Simulation summary

Al1 O6 Ru1 Sr2 (space group Fm-3m, cubic) | HSE12s (remark: not the ground state) | computed Eg 2.4 eV
Cd1 Mg3 S2 Te2 (space group Pm, monoclinic), biaxially strained by +0.75% in the (001) plane | DFT-r2SCAN | low-frequency dielectric constant 8
Li5AgCu4 (space group Cmmm) | DFT-PBEsol | ΔHf 0.0 eV/atom
AgGa4AlSe8 (space group P-42m) | HISS+SOC | mean atomic volume 25 Å³/atom
Ag1 V1 Zn2 (space group P4/mmm, tetragonal) | DFT-PBEsol | mean atomic volume 14 Å³/atom
Y6Co4NiPd (space group I4/mmm) | DFT-PBEsol | ΔH_mix relative to Y3Co2Ni (P4/mmm) and Y3Co2Pd (P4/mmm) 4.761 meV/atom | Hill-averaged Poisson ratio 0.302 | longitudinal wave speed cL in a polycrystal 4.668 km s⁻¹ | polycrystalline shear wave velocity 2.484 km s⁻¹ | Debye temperature (elastic) 312.2 K
B2 C2 Sr1 (space group I4/mcm, tetragonal) | PET-MAD-S 1.6 (machine-learned potential) | mean atomic volume 12 Å³/atom
Sn1 Te1 (space group P63mc, hexagonal) | r²SCAN+rVV10 | density of states N(E) averaged over approximately EF ± 0.2 eV 0.059 states/eV per atom
L21 TiPd2In | PET-OMAD-S (machine-learned potential) | B0 151 GPa
Cl1 I5 Ir1 P3 Rh2 (space group Cm, monoclinic) | HSE06+D3(BJ) | ΔHf -0.6 eV/atom
Ca1 Ir2 Ti2 (space group I4/mmm, tetragonal) | DFT-HSE06 | mean atomic volume 19 Å³/atom
In1 Rh3 (space group I4/mmm, tetragonal) | DFT-r2SCAN | ab-plane ρ × λ 21.59 10⁻¹⁶ Ω m² | ρ0λ along c 21.54 10⁻¹⁶ Ω m²